DFT results

r²SCAN gives a Zn atom (bonded to 4 O; 2.99 Å from the defect) at interstitial H (charge +1; as a hydroxyl; nearest metals Zn at 2.4 Å, Zn at 2.5 Å, Zn at 2.5 Å, In at 2.7 Å and Ga at 2.9 Å) in amorphous InGaZnO4 (remark: such values missed their lab check; a learned potential made the glass) a quadrupole coupling C_Q of ⁶⁷Zn of 25.1 MHz and a field-gradient asymmetry η of 0.70.